First-principles data

Q: What does DFT-r2SCAN give for hcp-Ru STGB (11-21)[1-100] with Pt solute (one solute per 0.84 nm² of GB, occupying the most loosely packed Ru site) (remark: this method missed its lab check)?
A: The segregation energy relative to a substitutional site in bulk Ru (negative = favorable segregation) is -0.12 eV.